Calculated properties

At the rigid-ion Morse (force field) level, strontium zirconium tin oxide (Sr2ZrSnO6) (I4/m) ((001) biaxial strain, ε = +0.75%) shows an E_strained − E_unstrained of 1.405 meV atom⁻¹ and a mean in-plane stress σ∥ (positive = tensile) of 2.163 GPa.
At the SevenNet-l3i5 (machine-learned potential) level, stishovite (O2Si) (P4_2/mnm) (+2.25% shear, axes [001] and [110]) shows an E_strained − E_unstrained of 2.427 meV atom⁻¹ and a shearing stress of 4.294 GPa.
At the DFT-PBE level, greenockite (CdS) ((0001) in-plane biaxial strain of +1.6%, no out-of-plane cell relaxation) shows an E_strained − E_unstrained of 4.126 meV atom⁻¹ and a mean in-plane stress σ∥ (positive = tensile) of 1.842 GPa.
According to MACE-MPA-0 (machine-learned potential), scandium ruthenium bismuth oxide (Sc2RuBiO6) (R3) ((0001) in-plane biaxial strain of +1.5%, no out-of-plane cell relaxation) has an E_strained − E_unstrained of 5.505 meV atom⁻¹ and a mean in-plane stress σ∥ (positive = tensile) of 4.416 GPa.
At the PBE+D3(BJ) level, Sb2Te3 (R-3m) (+2% biaxial strain in the (0001) plane, other dimensions held) shows an E_strained − E_unstrained of 7.551 meV atom⁻¹ and a mean in-plane stress σ∥ (positive = tensile) of 1.862 GPa.
According to r²SCAN+D3(BJ), ordered Sb2Se0.5Te2.5 (P1) ((100) biaxial strain, ε = +1%) has an E_strained − E_unstrained of 1.107 meV atom⁻¹ and a mean in-plane stress σ∥ (positive = tensile) of 0.570 GPa.
According to PET-OMat-S (machine-learned potential), gadolinium nitride (GdN) (Fm-3m) ((110) biaxial strain, ε = +1%) has an E_strained − E_unstrained of 2.874 meV atom⁻¹ and a mean in-plane stress σ∥ (positive = tensile) of 2.960 GPa.
At the DFT-PBEsol level, scandium aluminum niobium oxide (ScAlNb2O8) (C222) ((010) biaxial strain, ε = +3.6%) shows an E_strained − E_unstrained of 29.76 meV atom⁻¹ and a mean in-plane stress σ∥ (positive = tensile) of 10.91 GPa.
At the Tersoff (force field) level, ordered Si0.625Ge0.375 (P-43m) (-2.25% strain along the [110] axis, no transverse cell relaxation) shows an E_strained − E_unstrained of 5.791 meV atom⁻¹ and a stress along the uniaxial loading direction (positive for tension) of -3.982 GPa.
At the GFN1-xTB (tight binding) level, Ge3Si8Sn (P3m1) ((0001) biaxial strain, ε = +1.2%) shows an E_strained − E_unstrained of 3.273 meV atom⁻¹ and a mean in-plane stress σ∥ (positive = tensile) of 1.815 GPa.
According to rev-vdW-DF2, Br4Ge (P-43m) ((001) in-plane biaxial strain of +4.5%, no out-of-plane cell relaxation) has an E_strained − E_unstrained of 3.923 meV atom⁻¹ and a mean in-plane stress σ∥ (positive = tensile) of 0.374 GPa.
According to DFT-PBE, potassium copper hydride (KCuH3) (I4/mcm) ((001) biaxial strain, ε = +3%) has an E_strained − E_unstrained of 2.531 meV atom⁻¹ and a mean in-plane stress σ∥ (positive = tensile) of 1.260 GPa.